Calculated properties

crystal & space group & functional & formation energy [eV per atom] \\
\hline
LuScNiSi2 & C2/m & DFT-r2SCAN & -0.87 \\